Within rigid-ion Morse (force field), a (112̄0) slab of MgZnO₂ in R3m (4.9 Å slab) is found to have a surface energy of 1.29 J/m2.
The (100) surface of NbAs in I41md (3.4 Å film) was studied in SCAN (remark: doubtful: it includes the strain energy of another functional's geometry), where its surface energy equals 1.84 J/m2.
Within WC, a (101̄0) slab of YNiAl in P6̄2m (6.0 Å slab) (remark: doubtful: it includes the strain energy of another functional's geometry) is found to have a surface energy of 1.77 J/m2.
A (0001) slab of RuIr₂ in P3̄m1 (6.7 Å slab) was studied in PET-OMat-S (machine-learned potential), where its surface energy equals 2.01 J/m2.
A (112̄0) slab of magnesium phosphide in P3̄m1 (6.2 Å slab) was studied in r2SCAN (remark: doubtful: it includes the strain energy of another functional's geometry), where its surface energy equals 1.01 J/m2.
A (111) slab of L12 AgPt₃ (9.1 Å slab) was studied in PBE (remark: doubtful: it includes the strain energy of another functional's geometry), where its surface energy equals 1.19 J/m2.
Within PBE, a (110) slab of Ta₂NbRu₃ in P4/mmm (4.3 Å slab) is found to have a surface energy of 2.28 J/m2.
Within PET-OMat-S (machine-learned potential), a (010) slab of orthorhombic iron ditelluride (9.2 Å slab) is found to have a surface energy of 0.67 J/m2.
Within PBE, the (110) surface of Fe3Si in Fm-3m (4.0 Å film) is found to have a surface energy of 2.20 J/m2.
A (100) slab of hafnium germanate in Cmmm (13.2 Å slab) was studied in PW91 (remark: doubtful: it includes the strain energy of another functional's geometry), where its surface energy equals 0.79 J/m2.
The (100) surface of SnPb2S3 in Immm (8.3 Å film) was studied in PW91, where its surface energy equals 0.21 J/m2.
Within PBEsol, the (100) surface of LaFe2Ge2 in I4/mmm (10.2 Å film) (remark: doubtful) is found to have a surface energy of 2.03 J/m2.
Within PBEsol, a (112̄0) slab of GaAlPAs in P3m1 (5.9 Å slab) is found to have a surface energy of 0.79 J/m2.
A (100) slab of Si₃C₂Ge in Imm2 (9.4 Å slab) was studied in SevenNet-l3i5 (machine-learned potential), where its surface energy equals 1.04 J/m2.
Within PBE, the (11-20) surface of Pb2PF in R-3m (6.2 Å film) is found to have a surface energy of 0.53 J/m2.
A (010) slab of C54 titanium disilicide in Fddd (10.2 Å slab) was studied in PBEsol, where its surface energy equals 2.21 J/m2.